| compound | space group | case | theory | remark | result |
|---|---|---|---|---|---|
| MoPt2-type WPt2 | - | tantalum substituting for tungsten (Ta_W), 1/9 substitution | DFT (PBE) | doubtful: it includes the strain energy of another functional's geometry | energy of substitution -1.34 eV |
| YRe2SiC | Cmcm | - | DFT (PBEsol) | - | cell volume per atom 15.3 Å3/atom |
| TiNbAlC (11-20) | P-6m2 | 6.2 Å slab | DFT (PBE) | - | surface energy σ 2.53 J m⁻² |
| Al2PAs (11-20) | P3m1 | 4.0 Å slab | DFT-LDA | doubtful: it includes the strain energy of another functional's geometry | surface energy σ 0.78 J m⁻² |